DFT results

- intermediate in aqueous Br2 oxidation of the Ga-P bond in the Ga(OH)2(H2O)-PH2 GaP cluster model, 3 further explicit waters, etchant at 1 mol/L, multistep oxidation; at this point: with the bond whole and no new group other than water on the metal after the oxidant has split: B3LYP-D4/C-PCM Ga–P(leaving group) distance 2.871 Å